DFT results

crystal & symmetry & case & measured & method & remark & result \\
\hline
Ga$_{7}$AlTe$_{3}$Se$_{5}$ & P3m1, no. 156 & (0001) in-plane biaxial strain of -1.5% & - & rev-vdW-DF2 & - & hole mass (harmonic mean over directions) 0.286 m_e; energy relative to the unstrained cell 4.025 meV/atom; mean in-plane stress, positive in tension -1.540 GPa \\
scheelite-type BaWO$_{4}$ & I4$_{1}$/a, no. 88 & under +2.25% shear between [001] and [110] & - & mBEEF & doubtful & hole mass (harmonic mean over directions) 3.415 m_e \\
indium sulfide (InS) & Pnnm, no. 58 & under +3% shear between [010] and [001] & - & r2SCAN & - & hole mass (harmonic mean over directions) 0.554 m_e; energy relative to the unstrained cell 1.285 meV/atom; shear stress 0.540 GPa \\
CAl$_{4}$F$_{6}$O & R3m, no. 160 & - & - & LDA & - & hole mass (harmonic mean over directions) 0.993 m_e \\
ScSbTe$_{3}$ & Cmc2$_{1}$, no. 36 & - & - & LDA & doubtful & hole mass (harmonic mean over directions) 0.284 m_e \\
C$_{8}$H$_{14}$O$_{6}$Se$_{2}$ & P-1, no. 2 & - & - & r²SCAN+D3(BJ) & doubtful & hole mass (harmonic mean over directions) 3.896 m_e \\
C12H12N2Te2 & P-1 & at 2 GPa & - & rVV10 & - & hole mass (harmonic mean over directions) 0.860 m_e \\
Pb$_{3}$Hg$_{2}$S$_{4}$Se & I-4m2, no. 119 & using the Cd$_{3}$Hg$_{2}$S$_{4}$Se cell parameters & - & v2-sregTM & - & hole mass (harmonic mean over directions) 0.706 m_e \\
SnSi$_{7}$C$_{8}$ & R3m, no. 160 & (0001) in-plane biaxial strain of +1% & - & PBEsol & - & hole mass (harmonic mean over directions) 0.616 m_e; energy relative to the unstrained cell 3.539 meV/atom; mean in-plane stress, positive in tension 5.140 GPa \\
scandium zinc aluminum oxide (ScZn$_{3}$AlO$_{6}$) & R3m, no. 160 & under an applied pressure of 4.5 GPa & - & r2SCAN & - & hole mass (harmonic mean over directions) 1.207 m_e \\
C$_{7}$H$_{7}$BrN$_{2}$S & P-1, no. 2 & under an applied pressure of 2 GPa & - & rVV10 & - & hole mass (harmonic mean over directions) 2.736 m_e \\
C$_{6}$H$_{18}$SSi$_{2}$ & C2/c, no. 15 & under an applied pressure of 4 GPa & - & r²SCAN+rVV10 & doubtful & hole mass (harmonic mean over directions) 3.060 m_e \\
CH$_{6}$N$_{4}$O$_{4}$ & P2$_{1}$/c, no. 14 & under an applied pressure of 4 GPa & - & rVV10 & doubtful & hole mass (harmonic mean over directions) 2.195 m_e \\
PbAs$_{2}$O$_{6}$ & P-31m, no. 162 & - & - & rSCAN & - & hole mass (harmonic mean over directions) 0.608 m_e \\
GeH$_{3}$BrClF & Pnma, no. 62 & - & - & rVV10 & - & hole mass (harmonic mean over directions) 2.367 m_e \\
Cd$_{4}$SSe$_{2}$Te & I-42m, no. 121 & - & - & PBEsol & - & hole mass (harmonic mean over directions) 0.188 m_e \\
Pb2ZrO2Se2 & I4/mmm & +3% uniaxial strain along [110] & - & r²SCAN+SOC & - & hole mass (harmonic mean over directions) 0.261 m_e; energy relative to the unstrained cell 11.18 meV/atom; uniaxial stress, positive in tension 5.693 GPa \\
magnesium tantalum oxide (Mg$_{2}$Ta$_{2}$O$_{7}$) & Fd-3m, no. 227 & - & - & vdW-DF2 & - & hole mass (harmonic mean over directions) 1.571 m_e; shear modulus (Hill average) 83.97 GPa; Young's modulus (Hill average) 208.2 GPa; elastic constant C11 260.5 GPa; elastic constant C12 69.67 GPa \\
Ga$_{3}$Al$_{2}$As$_{4}$Sb & Cm, no. 8 & - & - & r2SCAN & - & hole mass (harmonic mean over directions) 0.175 m_e \\
magnesium carbide (Mg$_{2}$C$_{3}$) & Pnnm, no. 58 & - & - & r2SCAN & doubtful & hole mass (harmonic mean over directions) 1.248 m_e \\
AgCuAl2S4 & I-42m & +1% biaxial strain in the (001) plane & - & SCAN & - & hole mass (harmonic mean over directions) 0.738 m_e \\
magnesium cadmium selenide (MgCdSe$_{2}$) & Amm2, no. 38 & - & - & r²SCAN+D3(BJ) & - & hole mass (harmonic mean over directions) 0.784 m_e \\
trigonal Se & P3121 & +4.5% uniaxial strain along [11-20] & unstrained Se (trigonal, P3121): hole mass = 1.4 m_e (density-of-states) & rev-vdW-DF2 & - & hole mass (harmonic mean over directions) 0.294 m_e; energy relative to the unstrained cell 2.452 meV/atom; uniaxial stress, positive in tension 0.681 GPa \\
Pt3Nb2S8 & P-3m1 & - & - & r²SCAN+D3(BJ) & doubtful & hole mass (harmonic mean over directions) 1.861 m_e \\
potassium palladium selenide (K$_{2}$PdSe$_{2}$) & Cmc2$_{1}$, no. 36 & - & - & OFR2 & doubtful & hole mass (harmonic mean over directions) 1.568 m_e \\
sodium gold oxide (NaAuO$_{2}$) & Cmcm, no. 63 & ε_[010] = +3%, uniaxial & - & AM05 & doubtful & hole mass (harmonic mean over directions) 2.151 m_e \\
strontium calcium palladium oxide (SrCaPd$_{2}$O$_{6}$) & Amm2, no. 38 & ε_[010] = -1.6%, uniaxial & - & TASK & - & hole mass (harmonic mean over directions) 2.129 m_e \\
C$_{18}$H$_{12}$N$_{4}$ & P-1, no. 2 & - & - & SCC-DFTB+LJ (tight binding) & doubtful & hole mass (harmonic mean over directions) 3.161 m_e \\
In$_{3}$GaTeSe$_{3}$ & R3m, no. 160 & - & - & PBEsol+D3(BJ) & doubtful: the gap is so narrow that the bands may be inverted & hole mass (harmonic mean over directions) 0.125 m_e \\
NaBrF$_{2}$ & R-3m, no. 166 & under an applied pressure of 5 GPa & - & GLLB-SC & doubtful: the differences between the cells may be largely numerical noise or rounding & hole mass (harmonic mean over directions) 1.230 m_e \\
MgIn$_{2}$SiN$_{4}$ & I-42m, no. 121 & +2.4% (001) biaxial strain, out-of-plane dimension fixed & - & r2SCAN & - & hole mass (harmonic mean over directions) 0.931 m_e; energy relative to the unstrained cell 14.88 meV/atom; mean in-plane stress, positive in tension 7.604 GPa \\
HfSeCl2 & R3m & - & - & r2SCAN & - & hole mass (harmonic mean over directions) 0.688 m_e \\